First-principles data

| formula | symmetry | method | energy of formation [eV per atom] |
|---|---|---|---|
| RbCuCl3 | C2/c | r²SCAN+rVV10 | -1.44 |
| Ag4Te2S | No. 12 | r2SCAN | -0.05 |
| Ca6Bi3P | P21/c | r²SCAN+rVV10 | -1.08 |
| Hf3Cu5 | No. 123 | r2SCAN | -0.13 |
| YTi | No. 57 | r2SCAN | 0.09 |
| CaGa2Si2 | P-3m1 | r2SCAN | -0.26 |
| La6Mg2CoNi | I4/m | r2SCAN | -0.06 |
| NaRhTeO6 | No. 163 | r2SCAN | -1.08 |
| CsRbTlSb | Imm2 | r²SCAN+rVV10 | -0.45 |
| C26H6F10N2 | P-1 | r²SCAN+rVV10 | -0.28 |
| LaCuSnS3 | No. 11 | r2SCAN | -1.17 |
| NiPd2Se4 | No. 12 | r2SCAN | -0.29 |